First-principles data

Formula & Case & Functional & Remark & Optical permittivity along a & Optical permittivity along b & Optical permittivity along c \\
\hline
anatase TiO2 with 2 Sc for Ti and 2 interstitial Li in 8 formula units & lowest arrangement found, stress-free, space group P-1, the ideal anatase cell's axes a ≤ b & PBEsol on r2SCAN+rVV10 geometries & this method missed its lab check; functionals give different space groups & 5.84 & 5.72 & 5.37 \\
rutile cell of 8 TiO2 formula units in which 1 Sc and 1 Ta occupy Ti sites & lowest arrangement found, stress-free, space group Cm, the ideal rutile cell's axes a ≤ b & DFT (LDA) & the same calculation in PBEsol on the r2SCAN+rVV10 structure missed its lab check; functionals give different space groups & 6.73 & 6.73 & 7.75 \\
perovskite-structured SrHfO3 & stress-free, space group Pnma, pseudocubic axes a ≤ b ≤ c & DFT (LDA) & the same calculation in PBEsol on the r2SCAN+rVV10 structure missed its lab check & 4.44 & 4.47 & 4.47 \\
(110) superlattice composed of the perovskites SrTiO3 and CaTiO3 & 1 and 1 cation planes in turn, stress-free, space group P42mc, pseudocubic axes a ≤ b & PBEsol on r2SCAN+rVV10 geometries & this method missed its lab check & 6.09 & 6.09 & 5.61 \\
perovskite LaScO3 & (001) film at -2% biaxial strain, space group P21/m, pseudocubic axes a ≤ b & PBEsol on r2SCAN+rVV10 geometries & this method missed its lab check & 5.15 & 5.01 & 5.15 \\
perovskite CaTiO3 with 1 Ga for Ti and 1 interstitial H in 8 formula units & lowest arrangement found, stress-free, space group P1, pseudocubic axes a ≤ b ≤ c & DFT (LDA) & the same calculation in PBEsol on the r2SCAN+rVV10 structure missed its lab check & 5.85 & 5.90 & 5.81 \\
rutile cell of 8 TiO2 formula units in which 1 Al and 1 Ta occupy Ti sites & lowest arrangement found, (110) film at -2% biaxial strain, space group Cm, the ideal rutile cell's axes a ≤ b & PBEsol on r2SCAN+rVV10 geometries & this method missed its lab check; for one orientation of the dopants & 6.24 & 6.24 & 7.28 \\
8-formula-unit perovskite BaTiO3 cell containing 2 Ga in place of Ti and 1 vacant O site & lowest arrangement found, stress-free, space group P4mm, pseudocubic axes a ≤ b ≤ c & DFT (LDA) & the same calculation in PBEsol on the r2SCAN+rVV10 structure missed its lab check & 5.95 & 5.95 & 5.49 \\
perovskite SrTiO3 with 1 Mg for Ti and 2 La for Sr in 8 formula units & lowest arrangement found, stress-free, space group P1, pseudocubic axes a ≤ b ≤ c & DFT-PBEsol & the same calculation in PBEsol on the r2SCAN+rVV10 structure missed its lab check & 5.78 & 5.84 & 5.79 \\
anatase TiO2 with 1 Zn for Ti and 2 interstitial H in 8 formula units & lowest arrangement found, stress-free, space group P1, the ideal anatase cell's axes a ≤ b & PBEsol on r2SCAN+rVV10 geometries & this method missed its lab check & 6.50 & 6.50 & 5.62 \\
anatase TiO2 with 1 Ti replaced by C in a supercell of 8 formula units & stress-free, space group P1, the ideal anatase cell's axes a ≤ b & DFT-PBEsol & the same calculation in PBEsol on the r2SCAN+rVV10 structure missed its lab check & 6.10 & 5.51 & 5.48 \\
RP-phase Sr2SnO4 & stress-free, space group P42/ncm, the ideal Ruddlesden-Popper cell's axes a ≤ b & PBEsol on r2SCAN+rVV10 geometries & this method missed its lab check & 3.98 & 3.98 & 3.99 \\